Calculated properties

w-Zn$_{0.917}$Cd$_{0.083}$O with a 180° domain wall on (10$\bar{1}$0) (zigzag inversion domain boundary (IDB*), single random configuration of 216 sites) was studied in r2SCAN on r2SCAN+rVV10 geometries (remark: not checked against measurements), where its domain wall energy density equals 149 mJ/m² and its mean areal energy barrier for flat-wall motion over one step equals 242 mJ/m².

Within r²SCAN, the N_O defect in a-In-Ga-Zn-O with a cation ratio of In:Ga:Zn = 3:1:2 (O site, first coordination shell in the undefected structure: 3 In at 2.07, 2.13, 2.15 Å) (remark: a learned potential made the glass; not checked against measurements, and a related check on crystals missed; a single hole may be bound too weakly; one site in one model; in a larger cell the conduction band may take its electrons) is found to have an acceptor level (1−/0) below E$_c$ of -0.53 eV and an acceptor level (1−/0) above E$_v$ of 1.75 eV.